Calculated properties

Calculations on FrYPo2 [P6_3/mmc] with r2SCAN shifted to the HSE06 gap+SOC yield a no(589 nm) of 3.61 and a n (E ∥ c, λ = 589 nm) of 2.94.
With r2SCAN shifted to the HSE06 gap, we obtain for Rb4YAc3O8 [R-3m] a no(589 nm) of 1.90 and a n (E ∥ c, λ = 589 nm) of 1.83.
Calculations on Ba9La3Mg5Nb7O36 [Pmm2] with r2SCAN shifted to the HSE06 gap yield an index of refraction along a at a wavelength of 589 nm of 2.18, a refractive index along the b axis at 589 nm of 2.14 and a n (E ∥ c, λ = 589 nm) of 2.16.
Calculations on Ni2(SeO3)(SeO4) [Cm] with r2SCAN+U+rVV10 shifted to the HSE06 gap yield a RI at 589 nm (vibration direction 37° from a) of 1.73, a refractive index at 41° from [001] at a wavelength of 589 nm of 1.80 and a refractive index along the b axis at 589 nm of 1.83.
Calculations on Zn2CrF6 [P21/c] with r2SCAN+U shifted to the HSE06 gap yield a refractive index along the b axis at 589 nm of 1.52, a refractive index at 13° from [001] at a wavelength of 589 nm of 1.54 and a RI at 589 nm (vibration direction 42° from a) of 1.56.
Calculations on Rb2Cd5As4 [Cmcm] with r2SCAN+rVV10 shifted to the HSE06 gap yield an index of refraction along a at a wavelength of 589 nm of 3.87, a refractive index along the b axis at 589 nm of 4.01 and a n (E ∥ c, λ = 589 nm) of 3.74.
With r2SCAN shifted to the HSE06 gap, we obtain for Mg2RuH4 [Cmcm] an index of refraction along a at a wavelength of 589 nm of 2.41, a refractive index along the b axis at 589 nm of 2.66 and a n (E ∥ c, λ = 589 nm) of 2.74.
With r2SCAN+rVV10 shifted to the HSE06 gap, we obtain for CsYSnI6 [P312] a no(589 nm) of 2.22 and a n (E ∥ c, λ = 589 nm) of 2.12.
Calculations on CdGeAsP [I2_12_12_1] with r2SCAN shifted to the HSE06 gap yield an index of refraction along a at a wavelength of 589 nm of 4.20, a refractive index along the b axis at 589 nm of 4.17 and a n (E ∥ c, λ = 589 nm) of 4.37.
Calculations on Cs3Al2F9 [P6_3/mmc] with r2SCAN shifted to the HSE06 gap yield a no(589 nm) of 1.47 and a n (E ∥ c, λ = 589 nm) of 1.46.
With r2SCAN shifted to the HSE06 gap, we obtain for LaCuW2O8 [P-1] a refractive index at 12° from [001] at a wavelength of 589 nm of 2.09, a RI at 589 nm (vibration direction 14° from a) of 2.28 and a refractive index at 589 nm in a direction 30° from the b axis of 2.42.
Calculations on Ba2SrCaSb2O [Immm] with r2SCAN+rVV10 shifted to the HSE06 gap yield an index of refraction along a at a wavelength of 589 nm of 3.03, a refractive index along the b axis at 589 nm of 3.16 and a n (E ∥ c, λ = 589 nm) of 3.17.
With r2SCAN+U shifted to the HSE06 gap, we obtain for LiCuMn2O6 [Cm] an index of refraction at 589 nm almost perpendicular to the ab-plane of 2.03, a refractive index at 589 nm in a direction 29° from the b axis of 2.94 and a RI at 589 nm (vibration direction 29° from a) of 3.04.
With r2SCAN shifted to the HSE06 gap, we obtain for Na2NpTeO7 [Ama2] an index of refraction along a at a wavelength of 589 nm of 1.93, a refractive index along the b axis at 589 nm of 1.95 and a n (E ∥ c, λ = 589 nm) of 1.93.
With r2SCAN shifted to the HSE06 gap, we obtain for CsPaIrO6 [Imma] an index of refraction along a at a wavelength of 589 nm of 3.68, a refractive index along the b axis at 589 nm of 2.66 and a n (E ∥ c, λ = 589 nm) of 2.91.
With r2SCAN shifted to the HSE06 gap, we obtain for Li2Mg3NpS6 [C2/m] a refractive index at 589 nm in a direction 12° from the b axis of 2.36, a RI at 589 nm (vibration direction 14° from a) of 2.37 and an index of refraction at 589 nm almost perpendicular to the ab-plane of 2.42.
With r2SCAN+rVV10 shifted to the HSE06 gap, we obtain for Nb2SiTe4 [P21/c] a refractive index at 3° from [001] at a wavelength of 589 nm of 3.80, a refractive index n for 589 nm light polarised nearly normal to the b–c plane of 4.57 and a refractive index along the b axis at 589 nm of 4.59.
With r2SCAN shifted to the HSE06 gap, we obtain for YAgS2 [I41md] a no(589 nm) of 2.76 and a n (E ∥ c, λ = 589 nm) of 2.64.
Calculations on SrCoRuO6 [P312] with r2SCAN+U shifted to the HSE06 gap yield a no(589 nm) of 2.20 and a n (E ∥ c, λ = 589 nm) of 2.54.
Calculations on PdPO4·H2O [C2/c] with r2SCAN shifted to the HSE06 gap yield a refractive index along the b axis at 589 nm of 2.14, a RI at 589 nm (vibration direction 19° from a) of 2.22 and a refractive index at 41° from [001] at a wavelength of 589 nm of 2.38.
With r2SCAN+U shifted to the HSE06 gap, we obtain for KNiH9C2O10 [P-1] a refractive index at 589 nm in a direction 56° from the b axis of 1.47, a RI at 589 nm (vibration direction 29° from a) of 1.59 and a refractive index at 589 nm in a direction 37° from the b axis of 1.62.
Calculations on Sr2EuAsCl3 [P4/mmm] with r2SCAN+rVV10 shifted to the HSE06 gap yield a no(589 nm) of 2.24 and a n (E ∥ c, λ = 589 nm) of 2.46.
With r2SCAN+rVV10 shifted to the HSE06 gap, we obtain for C14H11NO4 [C2/c] a refractive index at 56° from [001] at a wavelength of 589 nm of 1.58, a refractive index along the b axis at 589 nm of 2.03 and a RI at 589 nm (vibration direction 34° from a) of 2.27.
Calculations on BaAlTaO5 [C2/c] with r2SCAN shifted to the HSE06 gap yield a RI at 589 nm (vibration direction 8° from a) of 1.92, a refractive index along the b axis at 589 nm of 1.94 and an index of refraction at 589 nm almost perpendicular to the ab-plane of 1.96.
Calculations on CsNa2Bi [P-3m1] with r2SCAN+rVV10 shifted to the HSE06 gap yield a no(589 nm) of 3.07 and a n (E ∥ c, λ = 589 nm) of 3.55.
With r2SCAN+rVV10 shifted to the HSE06 gap, we obtain for CsNaMg2P2 [P4mm] a no(589 nm) of 2.85 and a n (E ∥ c, λ = 589 nm) of 2.88.
With r2SCAN+rVV10 shifted to the HSE06 gap, we obtain for Cs2KYAs2 [Ibam] an index of refraction along a at a wavelength of 589 nm of 2.69, a refractive index along the b axis at 589 nm of 2.86 and a n (E ∥ c, λ = 589 nm) of 3.01.
Experimentally, ZnO (P63mc) has a refractive index of 2.008 (in the basal plane, 298 K). Experimentally, ZnO (zincite, P63mc) has a refractive index of 2 (at 656.3 nm, along c). With r2SCAN shifted to the HSE06 gap, we obtain for ZnO [Pbca] an index of refraction along a at a wavelength of 589 nm of 1.98, a refractive index along the b axis at 589 nm of 2.01 and a n (E ∥ c, λ = 589 nm) of 2.03.
With r2SCAN shifted to the HSE06 gap, we obtain for CaGa2O(BO3)2 [R32] a no(589 nm) of 1.60 and a n (E ∥ c, λ = 589 nm) of 1.58.
With r2SCAN+rVV10 shifted to the HSE06 gap, we obtain for Rb3CuHg2Cl8 [P-3m1] a no(589 nm) of 2.31 and a n (E ∥ c, λ = 589 nm) of 2.18.
With r2SCAN+rVV10 shifted to the HSE06 gap, we obtain for C3H10NI [P2_1/m] a refractive index at 37° from [001] at a wavelength of 589 nm of 1.72, a refractive index along the b axis at 589 nm of 1.72 and a RI at 589 nm (vibration direction 50° from a) of 1.77.
Calculations on Lu2Ti4O11 [C2/c] with r2SCAN shifted to the HSE06 gap yield a RI at 589 nm (vibration direction 38° from a) of 2.15, a refractive index along the b axis at 589 nm of 2.26 and a refractive index at 17° from [001] at a wavelength of 589 nm of 2.28.